| crystal | case | method | remark | result |
|---|---|---|---|---|
| GaN | Be(Ga) defect, net spin 1 μB at charge 0 and 0 μB at charge -1 | DD-r2SCAN + one-dimensional multiphonon theory with HSE06 coupling | this level is far from its measurements; from an extrapolated curve; other routes probably dominate; such values missed their lab check badly, and real capture can be far faster | direct multiphonon-emission cross section for valence-band hole capture at room temperature, q = -1 6.5e-17 cm² |
| amorphous Si₃N₄ film surface with NH₂ and NH site densities of 4.3 and 4.3 nm⁻², respectively | reaction N-H* + HfCl4 → N-HfCl3* + HCl, 1.16 nm² cell, gas at 10 Pa | transition-state theory on optB88-vdW//r2SCAN+rVV10 | r2SCAN+rVV10 missed its lab check on sticking probabilities; its edge-sharing tetrahedra may be unusually reactive; one patch of a glass that a learned potential made; the slab has a lower form | activation energy of the reaction from the adsorbed state, from the local Arrhenius slope at 250 °C 0.67 eV; log10 of the rate constant from the adsorbed state in s⁻¹ at 250 °C 5.5; log10(k_rev/s⁻¹) at 250 °C 12.4; base-10 logarithm of the reactive sticking coefficient, 250 °C 0.0 |
| N-substituted O site in an a-Ta₂O₅ stack with TiN(001) electrodes on both sides and 5.2 more O per square nanometre | 2.0 Å from the electrode's outer plane at interface 1, at a site bonded to 1 Ta + 1 Ti, 8.6×10¹³ per cm² | HSE06 | one site in one model; only its sign was checked against measurements | change in electron barrier height, ΔΦ_B,n (positive = higher EWF) 0.09 eV |
| dissociation of adsorbed CH₂CCH into adsorbed CH₂ and CHC on the Si-terminated NiSi₂(111) surface | - | harmonic transition-state theory on rev-vdW-DF2 | this method missed its lab check on barriers | log10 k_fwd (s⁻¹) at 200 °C -8.2; log10 k_fwd (s⁻¹) at 300 °C -4.3; log10 k_fwd (s⁻¹) at 400 °C -1.5; log10(k_rev/s⁻¹) at 300 °C, per site at unit coverages 4.2 |